Computed values

N/Cu(111) (single adatom) by r2SCAN+rVV10 (remark: this method missed its lab check on barriers) => adatom migration barrier for hopping in the most favorable direction 0.272 eV
single Ru adatom on a bilayer of Pt adopting the in-plane lattice of Ru(0001) by r2SCAN+rVV10 (remark: not checked against measurements; the adatom is metastable, as it's lower once it enters or rearranges the surface; the added element's arrangement is assumed) => adatom migration barrier for hopping in the most favorable direction 0.172 eV